r2SCAN+SOC gives NbMoWPt₂Si₆ [P1] (ordered, space group P1, 100% unlike pairs) (remark: doubtful: it includes the strain energy of another functional's geometry) an energy relative to the Cm order of 0.121 meV/atom.
r2SCAN+D3(BJ) gives Ga4TeS3 [Pm] (P1 order with 39% unlike pairs) (remark: doubtful: it includes the strain energy of another functional's geometry) an energy relative to the Cm order of -0.131 meV/atom.
rev-vdW-DF2 predicts that BiSbS₄ [P-1] has an energy relative to the Cm order of 3.763 meV/atom.
rVV10 gives HfZrS₂Se₂ [Pm] an energy relative to the Cm order of 0.018 meV/atom.
DFT-HSE06 gives Li2HgGeS3Se [P1] (P1 order with 50% unlike pairs) an energy relative to the Cm order of 9.133 meV/atom.
PET-OMat-S (machine-learned potential) gives AgCd₂AlSe₄ [P1] (ordered, space group P1, 54% unlike pairs) an energy relative to the Cm order of 9.588 meV/atom.
PET-OMat-S (machine-learned potential) gives MgCu2In2S5 [Cm] an energy relative to the Cm order of 48.66 meV/atom.
DFT-PBEsol predicts that Cu2ZnGeS3Te [P1] (P1 order with 42% unlike pairs) has an energy relative to the Cm order of 5.803 meV/atom.
RPA@r2SCAN predicts that NaLi3O4 [P-1] (P-1 order with 56% unlike pairs) (remark: doubtful: it includes the strain energy of another functional's geometry) has an energy relative to the Cm order of -31.60 meV/atom.
TM predicts that BaSrY2O5 [P-1] (P-1 order with 0% unlike pairs) (remark: doubtful: it includes the strain energy of another functional's geometry) has an energy relative to the Cm order of -4.373 meV/atom.
r2SCANh predicts that K₂SrZn₂Se₃S [P1] (ordered, space group P1, 44% unlike pairs) (remark: doubtful: it includes the strain energy of another functional's geometry) has an energy relative to the Cm order of -5.648 meV/atom.
PET-OMat-S (machine-learned potential) predicts that ordered SiS₁.₅Se₀.₅ [P-1] (ordered, space group P-1, 50% unlike pairs) (remark: doubtful: it includes the strain energy of another functional's geometry) has an energy relative to the Cm order of -0.311 meV/atom.
SCAN predicts that Sc₂AlNbO₇ [C2/m] (ordered, space group C2/m, 100% unlike pairs) (remark: doubtful: it includes the strain energy of another functional's geometry) has an energy relative to the Cm order of 8.598 meV/atom.
BEEF-vdW gives TaV3B4 [Cm] (Imm2 order) (remark: doubtful: it includes the strain energy of another functional's geometry) an energy relative to the Cm order of -3.583 meV/atom.
DFT-HSE06 predicts that SrLaO₄ [C2/m] (ordered, space group C2/m, 54% unlike pairs) (remark: doubtful: it includes the strain energy of another functional's geometry) has an energy relative to the Cm order of -11.67 meV/atom.
DFT-r2SCAN gives AgAlSeSO8 [C2/m] (C2/m order with 0% unlike pairs) (remark: doubtful: it relaxed to a cell whose proportions differ from the given one's by over 8%) an energy relative to the Cm order of 2.245 meV/atom.
SCAN+rVV10 predicts that HfTaNbWSi₂ [Ama2] (remark: doubtful: it includes the strain energy of another functional's geometry) has an energy relative to the Cm order of 0.357 meV/atom.
vdW-DF2 gives Cu₃AsS₃Se [Amm2] (remark: doubtful: it includes the strain energy of another functional's geometry) an energy relative to the Cm order of 1.179 meV/atom.
DFT-r2SCAN gives FeCo3Pd [P-1] (P-1 order with 75% unlike pairs) (remark: doubtful: it includes the strain energy of another functional's geometry) an energy relative to the Cm order of -24.40 meV/atom.
DFT-PBEsol gives Ag₂CdGeSSe₃ [Amm2] an energy relative to the Cm order of 2.635 meV/atom.
revTPSS gives K₂CdGeSe₃S [Cmc2₁] (remark: doubtful: it includes the strain energy of another functional's geometry) an energy relative to the Cm order of -0.947 meV/atom.
SevenNet-l3i5 (machine-learned potential) predicts that PbTaNbO₆ [P-1] (ordered, space group P-1, 33% unlike pairs) has an energy relative to the Cm order of -0.379 meV/atom.
MACE-MPA-0 (machine-learned potential) predicts that PtPdSe₃S [C2/m] (ordered, space group P-1, 46% unlike pairs) (remark: doubtful: it includes the strain energy of another functional's geometry) has an energy relative to the Cm order of 5.707 meV/atom.
r2SCAN+SOC gives Mg₂Y₂Rh₄SnSi₃ [C2/m] (ordered, space group P-1, 46% unlike pairs) (remark: doubtful: it includes the strain energy of another functional's geometry) an energy relative to the Cm order of -6.135 meV/atom.